Computed values

With TPSS, we obtain for tetragonal ZrIn2Al (space group I4/mmm) an electronic DOS in a window of about ±0.2 eV centered on the Fermi energy of 0.344 states/eV per atom and an average electron speed at the Fermi level of 6.318 10⁵ m/s. Calculations on LaZn2AlGe (space group Imm2) with PBEsol+D3(BJ) yield a formation energy from the elements of -0.51 eV per atom. Calculations on cubic BiYF6 (space group Fm-3m) with LDA (remark: doubtful) yield a hole effective mass (harmonic mean over directions) of 0.732 m_e. With GGA-PBEsol, we obtain for tetragonal ordered Zr2Si0.25Ge0.75 (space group P422) a formation energy from the elements of -0.82 eV per atom.